Simulation summary

At the r2SCAN level, BaCa2(O2)3 (space group #2) shows a formation energy of -2.09 eV/atom. According to r2SCAN, Y4As3Se (space group #221) has a formation energy of -1.92 eV/atom.